orthorhombic Ni2Pd3PtSi3 in Amm2
functional: PBEsol
elastic Debye temperature θD: 368.9 K

orthorhombic In5P3Sb2 in Imm2
functional: PBEsol
elastic Debye temperature θD: 243.4 K

HfZrSiGeO8 in I-4
functional: MACE-MPA-0+D3(BJ) (machine-learned potential)
elastic Debye temperature θD: 578.3 K

cubic Ti3ZrSr4O12 in Im-3m
functional: rigid-ion Morse (force field)
elastic Debye temperature θD: 617.3 K